First-principles data

free-standing (100) slab of nonpolar orthorhombic (Pbcn) Hf0.5Zr0.5O2 with 6 cation layers, indexing basis (a, b, c) = (4.9, 5.7, 5.2) Å, interleaved Hf and Zr planes, ε∥ = -3% (biaxial), both faces bare
functional: r2SCAN+rVV10
remark: not checked against measurements
longitudinal in-plane stress along the cell's 5.05 Å side in an equally strained bulk crystal (tension taken as positive): -5.02 GPa
in-plane stress perpendicular to the 5.05 Å cell edge in the bulk crystal at the same strain (tensile positive): -0.14 GPa
in-plane shear stress along the 5.05 Å cell axis (absolute value, bulk reference at the same strain): 0.00 GPa